DFT results

Within rev-vdW-DF2, C2H5 adsorbed on Rh(111) already carrying 3.0 PF3 adsorbates per square nanometre (1.01 nm² cell) (remark: this method missed its lab check on clean surfaces) is found to have a formation energy (against CH4(g) and H2(g)) of 0.87 eV and a change in adsorption energy from the clean surface (positive if weaker) of -0.08 eV. An In atom (with a share of the trapped electrons; neighbours O at 2.12, 2.17, 2.25 and 2.30 Å; nearest metal In at 2.85 Å; 4.11 Å from the defect) at interstitial H (charge -1; as a hydroxyl; nearest metals Zn at 2.5 Å, In at 2.5 Å, Zn at 2.6 Å, In at 2.7 Å and Zn at 2.7 Å) in amorphous ternary oxide containing indium and zinc in a mole ratio of 1 to 3 was studied in r2SCAN ΔSCF (remark: not checked against measurements; a learned potential made the glass; it may ionize in a larger cell; metals trap two of the electrons, and in HSE06 such forms are almost never as stable as charge +1; without the cell's charged background, about 0.2 eV higher per unit of positive charge), where its core-level In 3d binding-energy shift (relative to its element's mean in the defect-free film) equals -0.64 eV. a ferroelectric Pca2_1 Hf0.5Zr0.5O2(001) film sandwiched between Ti-terminated TiN(111) electrodes under short-circuit conditions (8 cation planes thick, ordered alloy, rock-salt TiN strained to fit the film, abrupt single-domain model, polarization counted from cubic fluorite, polarized from bottom to top, with one O vacancy between cation planes 5 and 6 from the bottom, on a site that is threefold in the bulk, one per 79 Å², neutral cell, planes counted from the interface that the polarization points away from) was studied in r2SCAN+rVV10 (remark: not checked against measurements; the film became distorted at an interface), where its density of states at the Fermi level in cation plane 1 equals 0.23 per eV per cation, its density of states at the Fermi level in cation plane 2 equals 0.014 per eV per cation, its density of states at the Fermi level in cation plane 3 equals 0.0020 per eV per cation, its density of states at the Fermi level in cation plane 4 equals 0.00065 per eV per cation, its density of states at the Fermi level in cation plane 5 equals 0.0025 per eV per cation and its density of states at the Fermi level in cation plane 6 equals 0.016 per eV per cation. Within HISS, carbon on the oxygen site with added hydrogen near the interface of a-Al2O3 on a-InGaZn4O7 (6.6 Å into the amorphous InGaZn4O7 from interface 1) (remark: one site in one model; a nearby site is lower; a lower state of another sort isn't counted; includes a wider rearrangement of the stack; an unsure charge correction; the passivant doesn't stay bonded at the defect; its depth differs with its charge; not checked against measurements) is found to have a binding energy (positive if bound) relative to a free H atom (Fermi level at the VBM of amorphous InGaZn4O7) of 5.53 eV and a binding energy (positive if bound) relative to a free H atom (Fermi level at mid-gap of amorphous InGaZn4O7) of 3.83 eV. Within PBE0-D3(BJ) on r2SCAN+rVV10 geometries, the reaction Si-N + CH3OH → Si-OCH3 + H-N of one molecule with one Si-N bond in amorphous SiOCN with 11% H (modelled as Si40O40N18C10H14) (at one 1.72 Å bond picked for a low transition state, with the attacked Si bonded to 1 O and 3 N, and the leaving N to 1 H and 2 Si at angles of 116° and 116° to the bond) (remark: the glass is a bond-switching model; the attacked bond doesn't fully break) is found to have a calculated gap of the cell at Γ (at the transition state) of 6.07 eV and a calculated gap of the cell at Γ (in the product) of 6.03 eV. Within PBEsol ΔSCF on HSE06 geometries, an O atom (bonded to 2 Si at 1.64 to 1.66 Å and 1 Hf at 2.64 Å; 3.7 Å from the defect's centre; 1.1 Å into the amorphous SiO2 from the interface) at an O vacancy with added 2 H (charge 0; 0.3 Å into the amorphous SiO2 from the interface) in a stack of (001)-oriented monoclinic HfO2 on amorphous SiO2 (remark: atoms' shifts narrowly missed their lab check; one small model of the interface; atoms move off their sites; includes this model's interface dipole) is found to have a core-level O 1s binding-energy shift (relative to the mean line inside the monoclinic HfO2 without the defect) of 1.94 eV, an initial-state part of the O 1s shift (relative to the mean line inside the monoclinic HfO2 without the defect) of 0.76 eV and a final-state (screening) part of the O 1s shift (relative to the mean line inside the monoclinic HfO2 without the defect) of 1.18 eV. MgZnO2:Al (Pmc2₁, No. 26) with Al substituting for 3.12% of the Mg (6.6×10²⁰ cm⁻³) (ordered alloy, periodic array of neutral dopants, at the undoped r2SCAN lattice, no spin-orbit coupling) was studied in TASK on r2SCAN geometries (remark: not checked against measurements), where its Fermi level above the conduction band edge equals 0.684 eV. The band of the wag of NH2 bonded to Al (the lower in wavenumber of 2 such; one mode per cell) at the reacting site after the step N-H* + HfCl4 → N-HfCl3* + HCl on AlN(10-10), with one NH2 on each top Al and one H on each top N (0.9 nm² cell) was studied in HSE06-D3(BJ) (remark: the product may have lower forms; less sure, as it couples to atoms that were held), where its harmonic wavenumber equals 622 cm-1. Interstitial hydrogen (H_i) in InP (charge 0, spin 1/2, about C3v symmetry, nucleus: P with 1 H at 1.46 Å and 3 In at 2.57 Å, 3.02 Å from the atom with the most spin) was studied in r2SCAN on HSE06 geometries (remark: this charge is never the stable one), where its net spin on the atom (in its Voronoi cell) equals 0.081 electrons. Within r2SCAN, an In atom (bonded to 5 O; to 6 O without the defect; 2.58 Å from the defect) at interstitial H (charge +1; as a hydroxyl; nearest metals Ga at 2.2 Å, In at 2.6 Å, In at 2.6 Å, In at 2.7 Å and In at 2.7 Å) in amorphous ternary oxide containing indium and gallium in a mole ratio of 3 to 1 (remark: such values missed their lab check, which had only other elements; a learned potential made the glass) is found to have a quadrupole coupling C_Q of ¹¹⁵In of 281 MHz and a field-gradient asymmetry η of 0.45. Ti on Si's site next to interstitial H in beta-Si3N4 [P63/m] (net spin 1 μB at charge -2 and 0 μB at charge -3, in a metastable form at charge -2) was studied in r2SCAN + one-dimensional multiphonon theory with HSE06 coupling (remark: the pair isn't bound at some charges; the repulsion is overstated; such values missed their lab check badly, and real capture can be far faster), where its direct multiphonon capture cross-section at 300 K (electron capture at charge -2) equals 4.5e-22 cm². An In atom (bonded to 5 O; 2.45 Å from the defect) at interstitial H (charge +1; as a hydroxyl; nearest metals Zn at 2.3 Å, In at 2.4 Å, In at 2.6 Å, In at 2.7 Å and In at 3.5 Å) in amorphous phase of In-Ga-Zn-O with 3:2:1 cation stoichiometry was studied in LAK on r2SCAN geometries (remark: such values missed their lab check, which had only other elements; a learned potential made the glass), where its quadrupole coupling C_Q of ¹¹⁵In equals 154 MHz. Within r2SCAN+rVV10, rutile TiO2 with 4 interstitial H and 1 Ti vacancy in 16 formula units (lowest arrangement found, stress-free, space group P1, the ideal rutile cell's axes a ≤ b) (remark: this method missed its lab check; the rutile cell can't hold a distortion that may lower it; the cell is polar, so this may be a frozen ferroelectric's response; undoped rutile TiO2 comes out much too soft) is found to have a soft-mode frequency along a of 64 cm-1, a soft-mode frequency along b of 64 cm-1, a soft-mode frequency along c of 67 cm-1, a soft-mode share of the ionic permittivity along a of 0.34, a soft-mode share of the ionic permittivity along b of 0.38 and a soft-mode share of the ionic permittivity along c of 0.37. Within r2SCAN, H_i defect in amorphous In-Ge oxide, cation ratio In:Ge = 5:1 (155-atom sample no. 3, Fermi level at the conduction band minimum, against ½H2) (remark: a learned potential made the glass; not checked against measurements) is found to have a formation energy at the most stable site (charge +1) of -1.36 eV, a formation energy at the most stable site (charge -1, counting only the hydride at -1) of 1.22 eV and a formation energy at the most stable site (charge -1, as a hydroxyl beside two trapped electrons) of 0.36 eV. Within RPBE, interstitial I in Ni [Fm-3m] (ferromagnetic, most stable site, I takes a site of Ni and pushes that atom out, I next to 12 Ni, host Ni displaced off the lattice sites) is found to have a shortest I-Ni distance of 2.57 Å and a distance of I from the nearest ideal Ni site (a vacated one) of 0.02 Å. C at the Σ19 (116)[1-10] symmetric tilt grain boundary in bcc W (one solute atom per 0.62 nm²) was studied in RPBE (remark: only its sign in r2SCAN was checked against measurements), where its Rice-Wang change in the work of separation per solute atom (negative if embrittling) (solute at its most stable site on either fracture surface) equals -0.78 eV. The band of the rock of CH3 bonded to N (mixed with the antisymmetric N-C stretch of CH3 bonded to N; the 3rd highest in wavenumber of 4 such; one mode per cell) at the reacting site after the step SiMe3(NMe2) → SiMe3* + NMe2* on clean hexagonal La2O3(0001) (1.2 nm² cell) was studied in PBEsol (remark: not checked against measurements; the product may have lower forms), where its infrared intensity (per cell, field normal to the surface) equals 0.3 km/mol. the second intermediate of Si–N bond hydrolysis assisted by H3PO4 in SiF3–N(CH3)SiH3 (SiCN cluster model) in aqueous solution (3 further explicit waters, etchant at 1 mol/L, associative path; at this point: adduct) was studied in ωB97M-V/SMD//B3LYP-D4, where its Si-N Wiberg bond order (bond to the leaving group) equals 0.47, its intrinsic atomic orbital charge on the central Si equals 2.00 e, its intrinsic atomic orbital charge on the leaving N equals -0.80 e and its Si-O Wiberg bond order (new bond) equals 0.64. A free-standing 0.71 nm thick (111) film of Au [Fm-3m] (3 atomic layers, with 6.8 N atoms/nm² adsorbed in an ordered layer on the top face, 300 K, current along [1-21]) was studied in PBEsol + non-self-consistent spin-orbit coupling on rescaled r2SCAN geometries (remark: not checked against measurements), where its ballistic conductance per width equals 5.34 G₀/nm, its ballistic conductance per cross-sectional area equals 0.585 ×10¹⁵ S/m², its ratio to the bulk's ballistic conductance per area equals 0.662, its ratio to the bulk's conductivity (at the same constant relaxation time) equals 0.373 and its ratio to the clean film's ballistic conductance (along the same crystal direction) equals 0.636. one F atom on free-standing monolayer h-BN with a Stone-Wales defect (the relaxed defect's two sides differ, and one is called the upper, at its deepest site) was studied in rev-vdW-DF2 on r2SCAN+rVV10 geometries (remark: bonds of the sheet break open; new bonds form within the sheet; the atom heals the defect), where its net spin moment equals 1 μB. the reaction IrO(MeCp)* → Ir(MeCp)* + O* on Ir(100) was studied in harmonic transition-state theory on optB88-vdW//rev-vdW-DF2 (remark: the same calculation in rev-vdW-DF2 missed its lab check on barriers; an adsorbate's ring lies on the surface, and has nearly left its metal), where its log10 of the forward rate constant in s⁻¹ (200 °C) equals 6.5, its log10 of the forward rate constant in s⁻¹ (300 °C) equals 7.5 and its log10 of the forward rate constant in s⁻¹ (400 °C) equals 8.3. Within ωB97M-V/SMD//B3LYP-D4, the aqueous cleavage of the Ge-O bond of GeF3-OSi(OH)3 (a cluster model of a silicate of Ge) by OH⁻ (3 further explicit waters, etchant at 1 mol/L, associative path) (remark: this method missed its lab check) is found to have a Gibbs energy of the fifth intermediate relative to the separated reactants (adduct, 25 °C) of -111.8 kJ/mol, a Gibbs energy of the sixth transition state relative to the separated reactants (Ge-O breaks, 25 °C) of -109.1 kJ/mol and a Gibbs energy of the product complex relative to the separated reactants (25 °C) of -127.3 kJ/mol. Within TASK, a V_N–F complex near the Al2O3/Al0.25Ga0.75N(0001) interface (4.0 Å into the Al0.25Ga0.75N from interface 1, the Ga face, (0001), of Al0.25Ga0.75N against Al2O3) (remark: one site in one model; shallow levels aren't counted) is found to have a stable charge with the Fermi level at the VBM of Al0.25Ga0.75N of 2 e and a stable charge with the Fermi level at the CBM of Al0.25Ga0.75N of 0.00 e. A technetium-for-silicon substitution (Tc_Si) in 4H-SiC (4H polytype, charge +1, spin 1, on the quasi-cubic site of Si, about C3v symmetry, nucleus: Tc with 4 C at 1.97 to 1.99 Å, part of the defect and with the most spin) was studied in PBEsol on HSE06 geometries, where its net spin on the atom (in its Voronoi cell) equals 1.352 electrons. Within r2SCAN+rVV10, the reaction BCl2* + H* → BCl* + HCl(g) (elimination from an adsorbed fragment; the group's Cl leaves with the other site's H, and its B atom bonds to that site) at the two atoms of one dimer (Ge-BCl2 and Ge-H) on otherwise hydrogen-terminated Ge(001) 2x1 surface (2.56 nm² cell) (remark: other bonds change too) is found to have a length of the new B-Ge bond in the product of 2.01 Å. An In atom (with a share of the trapped electrons; neighbours O at 2.22, 2.27, 2.29 and 2.58 Å; H at 2.02 Å; nearest metal Zn at 2.79 Å; 1.53 Å from the defect) at an O vacancy with one H 2.3 Å away (charge -1; as H on metal; the missing O was bonded to 1 In and 3 Zn; the metals nearest to the vacant site are In at 1.5 Å, Zn at 1.7 Å, Zn at 1.9 Å, Zn at 2.4 Å and Zn at 3.4 Å) in amorphous ternary oxide containing indium and zinc in a mole ratio of 1 to 1 was studied in HSE06 on r2SCAN geometries (remark: such values missed their lab check, which had only other elements; a learned potential made the glass; it may ionize in a larger cell; metals trap two of the electrons, and in HSE06 such forms are almost never as stable as charge +1), where its quadrupole coupling C_Q of ¹¹⁵In equals 212 MHz and its field-gradient asymmetry η equals 0.61. Nb on Hf's site next to interstitial H in monoclinic HfO2 [P21/c] (charge +1, spin 1/2, about C1 symmetry, nucleus: O with 1 Nb at 2.15 Å and 3 Hf at 2.16 to 2.24 Å, 2.15 Å from the atom with the most spin) was studied in DD-PBE0 on HSE06 geometries, where its isotropic ¹⁷O hyperfine coupling a equals -0.82 MHz, its axial ¹⁷O hyperfine coupling b (A∥ = a + 2b) equals -3.04 MHz, its quadrupole coupling eQVzz/h of ¹⁷O equals 0.96 MHz and its net spin on the atom (in its Voronoi cell) equals 0.022 electrons. Within r2SCAN, P21/c monoclinic Hf0.5Zr0.5O2 in which Se occupies 6.25% of the anion sites (stress-free, one quasi-random Hf16Zr16O60Se4 cell) (remark: not checked against measurements) is found to have a shortest edge of the pseudocubic cell of 5.233 Å, a middle edge of the pseudocubic cell of 5.273 Å and a longest edge of the pseudocubic cell of 5.295 Å. Within HISS, a tin-for-silicon substitution next to interstitial hydrogen (Sn_Si–H_i) in quartz (SiO2) [P3221] (net spin 1 μB at charge 0 and 0 μB at charge -1) (remark: it has rearranged away from the named sites) is found to have a mass-weighted displacement ΔQ between the charge states (0/-1) of 8.23 amu^½ Å and a largest displacement of an atom between the charge states (0/-1) of 0.53 Å. An added O atom (bonded to 6 Ti at 2.19 to 2.21 Å; 4.3 Å into the electrode from the electrode's outer plane) at O on N's site (4.3 Å into the electrode from the electrode's outer plane) in a stack of amorphous ZrO2 sandwiched between TiN(001) electrodes with 5.2 additional O atoms/nm² was studied in r2SCAN ΔSCF (remark: atoms' shifts narrowly missed their lab check; one small model of the interface; the shift's zero is unsure by a few tenths of an eV; includes this model's interface dipole), where its core-level O 1s binding-energy shift (relative to the mean line 3 to 5.5 Å from the metal in the amorphous ZrO2 without the defect) equals 1.58 eV. Within TASK, H interstitial near the Al2O3–Ge(001) interface (7.0 Å into the Ge from interface 2, the lower (001) face of Ge against Al2O3, bonded to 2 Ge at charge +1, bonded to 1 Ge at charge -1) (remark: one site in one model; shallow levels aren't counted) is found to have a stable charge with the Fermi level at the VBM of Ge of 1 e and a stable charge with the Fermi level at the CBM of Ge of -1 e. Within r2SCAN, a silicon-for-boron substitution next to a vacant boron site (Si_B–Vac_B) in h-BN (at the measured lattice, charge 0) is found to have a Bader charge of N (one atom 2.8 Å from the defect's centre) of -2.22 e, a Bader charge of B (one atom 3.0 Å from the defect's centre) of 2.20 e, a Bader charge of B (one atom 3.3 Å from the defect's centre) of 2.22 e, a Bader charge of N (one atom 3.3 Å from the defect's centre) of -2.23 e, a Bader charge of B (mean over 2 atoms 3.4 Å from the defect's centre) of 2.21 e and a Bader charge of B (one atom 3.5 Å from the defect's centre) of 2.22 e.